When InTi2(PO4)3 [R-3c] is calculated with r2SCAN+U, the 3p orbital population per P atom (occupied states) is 1.0, the VBM-referenced center of mass of the occupied P 3p partial DOS is -6.29 eV, the 2p orbital population per O atom (occupied states) is 5.0 and the VBM-referenced center of mass of the occupied O 2p partial DOS is -3.97 eV.

We ran r²SCAN on intermetallic CaNi4Cu [F-43m] and found that its 3d orbital population per Ni atom (occupied states) is 8.9, its normalized first moment of the occupied Ni 3d projected density of states about EF is -1.72 eV, its 3d orbital population per Cu atom (occupied states) is 9.8 and its normalized first moment of the occupied Cu 3d projected density of states about EF is -2.29 eV.

When cubic perovskite RbPaO3 is calculated with r²SCAN, the 4p orbital population per Rb atom (occupied states) is 5.9, the VBM-referenced center of mass of the occupied Rb 4p partial DOS is -9.12 eV, the 6d orbital population per Pa atom (occupied states) is 1.7, the VBM-referenced center of mass of the occupied Pa 6d partial DOS is -2.78 eV, the 5f orbital population per Pa atom (occupied states) is 1.5 and the VBM-referenced center of mass of the occupied Pa 5f partial DOS is -1.66 eV.

We ran r2SCAN+rVV10 on Cs2BaI2Cl2 [I4/mmm] and found that its 5p orbital population per Cs atom (occupied states) is 6.0, its VBM-referenced center of mass of the occupied Cs 5p partial DOS is -7.14 eV, its 5p orbital population per Ba atom (occupied states) is 6.0, its VBM-referenced center of mass of the occupied Ba 5p partial DOS is -11.20 eV, its 5p orbital population per I atom (occupied states) is 5.7 and its VBM-referenced center of mass of the occupied I 5p partial DOS is -0.31 eV.

We ran r²SCAN on bismuth vanadium oxide (Bi4V2O11) [Cm] and found that its 6s orbital population per Bi atom (occupied states) is 1.7, its VBM-referenced center of mass of the occupied Bi 6s partial DOS is -8.00 eV, its 6p orbital population per Bi atom (occupied states) is 1.3, its VBM-referenced center of mass of the occupied Bi 6p partial DOS is -3.45 eV, its 3d orbital population per V atom (occupied states) is 3.0 and its VBM-referenced center of mass of the occupied V 3d partial DOS is -3.60 eV.

When Ag2P2O7 [C2/c] is calculated with r²SCAN, the 4d orbital population per Ag atom (occupied states) is 9.4, the VBM-referenced center of mass of the occupied Ag 4d partial DOS is -3.03 eV, the 3p orbital population per P atom (occupied states) is 1.1, the VBM-referenced center of mass of the occupied P 3p partial DOS is -6.06 eV, the 2p orbital population per O atom (occupied states) is 5.0 and the VBM-referenced center of mass of the occupied O 2p partial DOS is -3.87 eV.

When Hf4RhIr2 [R-3m] is calculated with r²SCAN, the 5d orbital population per Hf atom (occupied states) is 2.9, the normalized first moment of the occupied Hf 5d projected density of states about EF is -3.20 eV, the 4d orbital population per Rh atom (occupied states) is 8.3, the normalized first moment of the occupied Rh 4d projected density of states about EF is -3.53 eV, the 5d orbital population per Ir atom (occupied states) is 7.9 and the normalized first moment of the occupied Ir 5d projected density of states about EF is -4.00 eV.

When rubidium sodium uranium bromide (RbNaUBr6) [P-31c] is calculated with r2SCAN+U, the 4p orbital population per Rb atom (occupied states) is 6.0, the VBM-referenced center of mass of the occupied Rb 4p partial DOS is -9.69 eV, the 6d orbital population per U atom (occupied states) is 2.2, the 5f orbital population per U atom (occupied states) is 2.8, the VBM-referenced center of mass of the occupied U 5f partial DOS is -0.64 eV and the 4p orbital population per Br atom (occupied states) is 5.4.

When LaY4Au5 [P4/mmm] is calculated with r²SCAN, the 5d orbital population per Au atom (occupied states) is 9.6 and the normalized first moment of the occupied Au 5d projected density of states about EF is -5.00 eV.

When La2AgZn6 [Fm-3m] is calculated with r²SCAN, the 3d orbital population per Zn atom (occupied states) is 10 and the normalized first moment of the occupied Zn 3d projected density of states about EF is -7.26 eV.

When CaIrPdGa2 [P4/nmm] is calculated with r²SCAN, the 4p orbital population per Ga atom (occupied states) is 2.2 and the normalized first moment of the occupied Ga 4p projected density of states about EF is -3.35 eV.

We ran r²SCAN on strontium iridium zinc germanide (Sr2Ir4ZnGe3) [P-4m2] and found that its 5d orbital population per Ir atom (occupied states) is 8.3, its normalized first moment of the occupied Ir 5d projected density of states about EF is -2.77 eV, its 3d orbital population per Zn atom (occupied states) is 10, its normalized first moment of the occupied Zn 3d projected density of states about EF is -7.30 eV, its 4s orbital population per Ge atom (occupied states) is 1.5 and its normalized first moment of the occupied Ge 4s projected density of states about EF is -9.47 eV.

We ran r²SCAN on Na2Bi(AsO4)(CO3) [P21/m] and found that its 6s orbital population per Bi atom (occupied states) is 1.8, its VBM-referenced center of mass of the occupied Bi 6s partial DOS is -8.17 eV, its 6p orbital population per Bi atom (occupied states) is 1.3, its VBM-referenced center of mass of the occupied Bi 6p partial DOS is -3.74 eV, its 2p orbital population per C atom (occupied states) is 1.4 and its VBM-referenced center of mass of the occupied C 2p partial DOS is -5.79 eV.

When AlRhF6 [R-3] is calculated with r²SCAN, the 3p orbital population per Al atom (occupied states) is 0.5, the VBM-referenced center of mass of the occupied Al 3p partial DOS is -5.87 eV, the 4d orbital population per Rh atom (occupied states) is 7.0, the VBM-referenced center of mass of the occupied Rh 4d partial DOS is -1.72 eV, the 2p orbital population per F atom (occupied states) is 5.6 and the VBM-referenced center of mass of the occupied F 2p partial DOS is -4.42 eV.

When intermetallic Sc12Cu6In [Im-3] is calculated with r²SCAN, the 5p orbital population per In atom (occupied states) is 3.2 and the normalized first moment of the occupied In 5p projected density of states about EF is -2.05 eV.

We ran r²SCAN on intermetallic SrMgAl [C2/m] and found that its 3p orbital population per Al atom (occupied states) is 3.3 and its normalized first moment of the occupied Al 3p projected density of states about EF is -1.56 eV.

When intermetallic Zr2NbBi [P4/mmm] is calculated with r²SCAN, the 4d orbital population per Zr atom (occupied states) is 3.1, the normalized first moment of the occupied Zr 4d projected density of states about EF is -1.70 eV, the 4d orbital population per Nb atom (occupied states) is 4.4, the normalized first moment of the occupied Nb 4d projected density of states about EF is -1.32 eV, the 6s orbital population per Bi atom (occupied states) is 1.6 and the normalized first moment of the occupied Bi 6s projected density of states about EF is -11.79 eV.

We ran r²SCAN on intermetallic Pd2Ag6Au [P42/mnm] and found that its 4d orbital population per Pd atom (occupied states) is 9.6, its normalized first moment of the occupied Pd 4d projected density of states about EF is -2.12 eV, its 4d orbital population per Ag atom (occupied states) is 9.9, its normalized first moment of the occupied Ag 4d projected density of states about EF is -4.61 eV, its 5d orbital population per Au atom (occupied states) is 9.8 and its normalized first moment of the occupied Au 5d projected density of states about EF is -4.24 eV.

We ran r²SCAN on Ba3CaSn2O6 [P-3m1] and found that its 2p orbital population per O atom (occupied states) is 5.2 and its VBM-referenced center of mass of the occupied O 2p partial DOS is -2.27 eV.

We ran r²SCAN on Bi3SbO7 [C2221] and found that its 5p orbital population per Sb atom (occupied states) is 1.1, its VBM-referenced center of mass of the occupied Sb 5p partial DOS is -5.44 eV, its 2p orbital population per O atom (occupied states) is 5.0 and its VBM-referenced center of mass of the occupied O 2p partial DOS is -3.07 eV.

We ran r²SCAN on calcium lanthanum zinc silicide (CaLaZn2Si2) [P-3m1] and found that its 3p orbital population per Si atom (occupied states) is 3.9 and its normalized first moment of the occupied Si 3p projected density of states about EF is -2.34 eV.

When intermetallic BaSn2Bi3 [Pmmn] is calculated with r2SCAN+rVV10, the 6s orbital population per Bi atom (occupied states) is 1.9, the normalized first moment of the occupied Bi 6s projected density of states about EF is -10.81 eV, the 6p orbital population per Bi atom (occupied states) is 3.4 and the normalized first moment of the occupied Bi 6p projected density of states about EF is -2.45 eV.

When intermetallic LiScNiSn [F-43m] is calculated with r²SCAN, the 3d orbital population per Sc atom (occupied states) is 2.1, the VBM-referenced center of mass of the occupied Sc 3d partial DOS is -1.87 eV, the 3d orbital population per Ni atom (occupied states) is 8.9, the VBM-referenced center of mass of the occupied Ni 3d partial DOS is -1.89 eV, the 5s orbital population per Sn atom (occupied states) is 1.4 and the VBM-referenced center of mass of the occupied Sn 5s partial DOS is -8.17 eV.

We ran r2SCAN+rVV10 on C18H17NO4 [P21] and found that its 2p orbital population per C atom (occupied states) is 2.7, its VBM-referenced center of mass of the occupied C 2p partial DOS is -4.94 eV, its 1s orbital population per H atom (occupied states) is 0.7, its VBM-referenced center of mass of the occupied H 1s partial DOS is -5.53 eV, its 2p orbital population per O atom (occupied states) is 4.4 and its VBM-referenced center of mass of the occupied O 2p partial DOS is -4.24 eV.

We ran r²SCAN on intermetallic ScMg2Au [P4mm] and found that its 3d orbital population per Sc atom (occupied states) is 2.1, its normalized first moment of the occupied Sc 3d projected density of states about EF is -1.82 eV, its 5d orbital population per Au atom (occupied states) is 9.7 and its normalized first moment of the occupied Au 5d projected density of states about EF is -5.30 eV.

We ran r²SCAN on strontium zirconium nitride (SrZr2N3) [Immm] and found that its 4d orbital population per Zr atom (occupied states) is 2.4, its normalized first moment of the occupied Zr 4d projected density of states about EF is -4.19 eV, its 2p orbital population per N atom (occupied states) is 4.2 and its normalized first moment of the occupied N 2p projected density of states about EF is -4.20 eV.

When intermetallic CaMg3Cu8 [R3m] is calculated with r²SCAN, the 3d orbital population per Cu atom (occupied states) is 9.8 and the normalized first moment of the occupied Cu 3d projected density of states about EF is -3.17 eV.

When NaBa4Al2B8O18Cl3 [P42nm] is calculated with r²SCAN, the 2p orbital population per O atom (occupied states) is 5.0, the VBM-referenced center of mass of the occupied O 2p partial DOS is -3.15 eV, the 3p orbital population per Cl atom (occupied states) is 5.8 and the VBM-referenced center of mass of the occupied Cl 3p partial DOS is -1.29 eV.

When Ba2(H2PO3)2(C2O4) [C2/c] is calculated with r2SCAN+rVV10, the 5p orbital population per Ba atom (occupied states) is 6.0, the VBM-referenced center of mass of the occupied Ba 5p partial DOS is -9.96 eV, the 1s orbital population per H atom (occupied states) is 0.7, the VBM-referenced center of mass of the occupied H 1s partial DOS is -4.80 eV, the 2p orbital population per C atom (occupied states) is 1.9 and the VBM-referenced center of mass of the occupied C 2p partial DOS is -6.13 eV.

We ran r²SCAN on rhodium platinum boride (RhPt7B3) [Cm] and found that its 4d orbital population per Rh atom (occupied states) is 8.2, its normalized first moment of the occupied Rh 4d projected density of states about EF is -2.94 eV, its 5d orbital population per Pt atom (occupied states) is 8.9, its normalized first moment of the occupied Pt 5d projected density of states about EF is -3.56 eV, its 2p orbital population per B atom (occupied states) is 2.5 and its normalized first moment of the occupied B 2p projected density of states about EF is -5.42 eV.

When Li2PbCuF8 [Cmmm] is calculated with r2SCAN+U, the 2p orbital population per F atom (occupied states) is 5.6 and the VBM-referenced center of mass of the occupied F 2p partial DOS is -2.57 eV.

When strontium indium gallium fluoride (SrInGaF6) [P312] is calculated with r²SCAN, the 4p orbital population per Ga atom (occupied states) is 0.6, the VBM-referenced center of mass of the occupied Ga 4p partial DOS is -5.05 eV, the 2p orbital population per F atom (occupied states) is 5.6 and the VBM-referenced center of mass of the occupied F 2p partial DOS is -3.71 eV.